Calculated properties

Ge(001)-(2×1) with all other surface sites capped by H, reaction GeH4(g) → GeH3* + H* (dissociative adsorption) at the two atoms of one dimer (bare Ge and bare Ge), slab model with a 2.56 nm² lateral cell by transition-state theory on HSE06-D3(BJ)//r2SCAN+rVV10 with a ωB97M-V cluster correction (remark: r2SCAN+rVV10 missed its lab check on barriers) → log10 of the rate in s⁻¹ per unoccupied site for gas-phase reactant at 1 Torr crossing the barrier at 300 °C -0.8, log10 of the rate in s⁻¹ per unoccupied site for gas-phase reactant at 1 Torr crossing the barrier at 400 °C -0.2, log10 of the rate in s⁻¹ per unoccupied site for gas-phase reactant at 1 Torr crossing the barrier at 500 °C 0.2, log₁₀ of the first-order rate constant for reaction from the adsorbed state, in s⁻¹, at 300 °C 5.2, log₁₀ of the first-order rate constant for reaction from the adsorbed state, in s⁻¹, at 400 °C 6.3, log₁₀ of the first-order rate constant for reaction from the adsorbed state, in s⁻¹, at 500 °C 7.1
α-cristobalite SiO2(101) with 4.9 single silanols per nm², surface O atom (bonded to H and Si, and to Ru of the adsorbate; donating an H bond to O; 0.1 Å below the adsorbate-free surface's top heavy atom) beside the adsorbed product of the step O-H* + Ru(EtCp)(dmpd) → O-Ru(dmpd)* + EtCpH (dmpd = 2,4-dimethylpentadienyl), coverage 0.61 per nm² by r2SCAN+rVV10 (remark: the product may have lower forms) → O-H bond distance 0.97 Å, O-Si bond distance 1.65 Å, length of the O-Ru bond to the adsorbed species 2.31 Å, r(H···O) as hydrogen-bond donor 2.27 Å
orthorhombic nickel monoboride (Cmcm, #63) by r2SCAN + SOC (remark: not checked against measurements) → ballistic-limit conductance per cross-sectional area, current crossing the (111) plane 0.667 ×10¹⁵ S/m², orientation-averaged ballistic conductance per unit area 0.684 ×10¹⁵ S/m²
(Al, Cl) co-doped rutile TiO₂ with 1 Al replacing Ti and 1 Cl replacing O in 16 formula units, lowest in energy of the arrangements tried, relaxed to σ_ij = 0, Cm space group, indexed on the ideal rutile cell with a ≤ b by PBEsol (remark: not checked against measurements; the rutile cell can't hold a distortion that may lower it; undoped rutile TiO2 comes out much too soft; includes local shifts around the defects) → mean polar off-centring of titanium along the a axis 0.006 Å, mean Ti polar displacement along the b axis 0.006 Å, average polar displacement of Ti along c 0.026 Å
Si₀.₅Ge₀.₅(100)-(2×1), with one H on each dimer atom, after replacing 4.9 H per nm² by I, removal of one surface atom as GeI(g), periodic surface cell, 1.23 nm² in area by RPBE//r2SCAN+rVV10 (remark: not checked against measurements; an upper bound; one random arrangement of the alloy) → E_rem, lowest value among the sites found, any ligands sourced from the surface 3.24 eV
reaction Ru(C6H6)(chd)* → Ru(chd)* + C6H6* on Ru(0001) precovered with 1.3 chd per nm², 1.59 nm² cell, chd: 1,3-cyclohexadiene by harmonic transition-state theory on rev-vdW-DF2 (remark: this method missed its lab check on clean surfaces' barriers; the search may have missed a lower arrangement of the layer; the path may rise further; any barrier to entering the layer is left out; only an estimate, as no saddle converged; may be too fast, as any rise to the separated fragments isn't counted) → log10 of the unblocked reaction probability per gas-surface encounter at 300 °C (no blocking by the layer) -1.7
Σ27 (115)[1-10] symmetric tilt grain boundary in bcc W by PBEsol (remark: the same calculation in r2SCAN missed its lab check) → grain boundary energy per unit area 2.803 J m-2
thermal ALD of IrAl on Al/Ir-terminated IrAl(110) from IrCp(CO)2, then Al(C2H5)3, doses: 10 Pa for 2 s then 100 Pa for 10 s, with 5 s purges by a mean-field microkinetic model on optB88-vdW//rev-vdW-DF2 (worse than guessing on published processes) (remark: this model missed its lab check; the model has no sink for the precursor's carbon, so any that stays limits growth; no growth of IrAl, with solid C favoured; that may be false, as this functional puts deposition too far uphill; not yet steady) → net per-cycle Al growth at 200 °C 0.011 atoms/nm², net per-cycle Ir growth at 200 °C 0.00 atoms/nm², net per-cycle Al growth at 300 °C 0.00 atoms/nm², net per-cycle Ir growth at 300 °C 0.00 atoms/nm², net per-cycle Al growth at 400 °C 0.00 atoms/nm², net per-cycle Ir growth at 400 °C 0.00 atoms/nm²
Al(C₂H₅)Br₂(ads) → Al(C₂H₅)Br(ads) + Br(ads) on Al-terminated γ-TiAl(110) by rev-vdW-DF2 → Al–Br distance in the transition state, breaking bond 3.21 Å, magnitude of the TS imaginary frequency with the slab atoms held fixed 35 cm⁻¹, q_Bader(ads) at the TS -1.25 e, zero-point energy contribution to the forward activation barrier 0.00 eV
a-Si₃N₄ with 4.3 NH₂/nm² and 4.3 NH/nm², dichlorobis(cyclopentadienyl)hafnium adsorbed on a full inhibitor layer of acetylacetone (enol) (bound by Hacac + NH2* → C5H7O2* + NH3; 3.4 per nm²), less one molecule per cell,, 1.16 nm² of surface per supercell by rev-vdW-DF2//r2SCAN+rVV10 (remark: not checked against measurements; one patch of a glass that a learned potential made; the slab has a lower form) → molecular E_ads, negative for exothermic adsorption -0.91 eV
non-crystalline Al₂O₃ with 7.2 surface OH groups per square nanometer, reaction OH* + HCOOH → O2CH* + H2O, 1.11 nm² periodic slab, gas held at 10 Pa by transition-state theory on rev-vdW-DF2//r2SCAN+rVV10 (remark: not checked against measurements; one patch of a glass that a learned potential made; other bonds change too; the slab has a lower form; with estimated vibrations) → Arrhenius activation energy for desorption of the gaseous product at 250 °C 0.95 eV, log10 of the desorption rate constant of the gaseous product in s⁻¹ at 250 °C 7.4
monoclinic P21/c Hf₀.₅Zr₀.₅O₂ (001) film sandwiched between short-circuited Ru(0001) electrodes, 8 cation planes thick, ordered alloy, clamped to the polar phase's lattice, twofold axis a along the polar phase's long axis, hcp Ru strained to fit the film, abrupt single-domain model by PBEsol on r2SCAN+rVV10 geometries (remark: the same calculation in HSE06 missed its lab check; the electrode is strained by up to 5.9%) → Schottky barrier for electrons, averaged over the two electrodes 1.04 eV, average p-type Schottky barrier height of the two interfaces 2.75 eV
the reaction CH3C(N)CHO* → CH3C(CH)N* + O* on Cu(111) by harmonic transition-state theory on optB88-vdW//rev-vdW-DF2 (remark: the same calculation in rev-vdW-DF2 missed its lab check on barriers) → log10 of the rate constant of the forward reaction in s⁻¹ at 200 °C -8.9, log10 of the rate constant of the forward reaction in s⁻¹ at 300 °C -5.1, log10 of the rate constant of the forward reaction in s⁻¹ at 400 °C -2.5, log10 of the reverse rate constant in s⁻¹ at 300 °C, per site at unit coverages 4.1
amorphous InGaZnO₄, O atom (bonded to 2 Ga and 1 Zn; 2.73 Å from the defect) at interstitial H (charge -1; as H on metal; nearest metals In at 1.9 Å, In at 1.9 Å, Ga at 2.8 Å, Ga at 2.8 Å and Zn at 3.2 Å) by r2SCAN (remark: such values missed their lab check; a learned potential made the glass; usually not the lowest form at this charge; includes a lasting rearrangement of the glass) → C_Q(¹⁷O) 5.00 MHz, asymmetry parameter η of the electric field gradient tensor 0.57
gaseous carbon monoxide (CO), C atom (bonded to O), isolated molecule by r2SCAN ΔSCF on r2SCAN+rVV10 geometries → C 1s BE (vs. E_vac, one-point calibration to experiment) 296.34 eV, C 1s core-level shift with respect to C bound to 4 H atoms in gaseous CH₄ 5.50 eV, initial-state component of the C 1s binding energy shift with respect to C coordinated by 4 H atoms in gaseous CH₄ 3.69 eV, final-state contribution to the C 1s core-level shift relative to C bonded to 4 H in gas-phase CH₄ 1.81 eV
amorphous Ga₂O₃, O atom (neighbours Ga at 1.91 Å (which has 5 O), Ga at 2.02 Å (6 O), Ga at 2.33 Å (5 O); H at 0.996 Å; 1.0 Å from the defect) at interstitial H (charge 0; as a hydroxyl; nearest metals Ga at 2.1 Å, Ga at 2.5 Å, Ga at 2.6 Å, Ga at 3.0 Å and Ga at 3.0 Å) by r2SCAN (remark: not checked against measurements; a learned potential made the glass; it may ionize in a larger cell; this form is never the stable one in HSE06) → contact hyperfine parameter for O-17 -124 MHz, smallest-magnitude principal value of the ¹⁷O hyperfine tensor -112 MHz, intermediate-magnitude principal value of the ¹⁷O hyperfine tensor -112 MHz, principal value of A(¹⁷O) with the largest magnitude -147 MHz
HF-induced splitting of the Si–N bond in a water-solvated silicon nitride cluster (Si(NH₂)F₂-N(SiH₃)₂), 1 M etchant, 3 more waters treated explicitly, associative channel, distinct from the lowest-lying path found by PBE0-D3(BJ)/SMD//B3LYP-D4 (remark: this method missed its lab check; ωB97M-V's Si-N barriers are far below those from measured etch rates) → ΔG‡ at 25 °C (maximum rise in G from the reactants or any prior minimum) 39.2 kJ mol⁻¹
gas-phase ion-pair formation e⁻ + HfCp2Cl → HfCp2⁺ + Cl⁻ + e⁻ by PBE0-D3(BJ)//ωB97X-D3(BJ) (remark: not checked against measurements) → E_th (thermochemical, 0 K) 7.15 eV
silicon, Si–Ge defect pair (Siᵢ–Ge_Si), charge +1, spin 1/2, about Cs symmetry, nucleus: Si with 3 Si at 2.37 to 2.39 Å and 1 Ge at 2.42 Å, 2.8 Å from the atom with the most spin by PBEsol on HSE06 geometries (remark: this charge is never the stable one; the isotropic part lacks core polarization) → isotropic ²⁹Si hyperfine parameter A_iso -88.8 MHz, anisotropic ²⁹Si hyperfine constant b (A∥ = a + 2b) 0.04 MHz
dissociative electron capture by gaseous Ge(O)H₂ to give GeH₂⁻ and atomic oxygen by r2SCAN-D4//ωB97X-D3(BJ) (remark: not checked against measurements) → E_th (thermochemical, 0 K) 3.41 eV
non-crystalline TiO₂ with 4.1 surface OH groups per square nanometer, reaction C4H9S* + H2O → BuSH + OH* at a full inhibitor layer of butanethiol (bound by BuSH + OH* → C4H9S* + H2O; 2.7 per nm²), 1.46 nm² of surface per supercell by r2SCAN+rVV10 (remark: one patch of a glass that a learned potential made) → net Bader charge of the reacting Ti atom at the TS 2.28 e, net Bader charge of the reacting S atom at the TS -0.43 e, net Bader charge of the reacting O atom at the TS -1.18 e, net Bader charge of the reacting H atom at the TS 0.41 e
amorphous oxide of In and Zn in the atomic ratio 2:1, In atom (bonded to 6 O; 3.20 Å from the defect) at an O vacancy (charge +2; the missing O was bonded to 3 In; nearest metals In at 2.2 Å, In at 2.4 Å, In at 2.6 Å, In at 3.2 Å and Zn at 3.3 Å) by r2SCAN (remark: such values missed their lab check, which had only other elements; a learned potential made the glass) → quadrupole coupling constant C_Q of ¹¹⁵In -139 MHz, asymmetry parameter η of the electric field gradient tensor 0.52
gas-phase reaction [AlMe2(SMe)]2 → 2 AlMe2(SMe) by r2SCAN-D4//PBE0-D3(BJ) (remark: not checked against measurements) → ΔH_diss at 298 K 182.6 kJ mol⁻¹
low-k organosilicate glass (SiCOH) with a 1:3 CH3:Si ratio (Si₃₀C₁₀O₅₅H₃₀ supercell), reaction Si-O + HF → Si-F + H-O of one molecule with one Si-O bond, for one representative 1.61 Å Si–O bond, attacked Si coordinated by 4 O, leaving O by 2 Si, Si–O–Si angle 132° by r2SCAN on r2SCAN+rVV10 geometries (remark: barely checked against measurements; the glass is a bond-switching model; probably about 0.2 eV too low, to judge by coupled cluster on molecules; the highest of 2 saddles) → reaction barrier measured from the free molecule and the empty glass 1.07 eV, E_act with respect to the molecule's most favorable state next to the bond 1.41 eV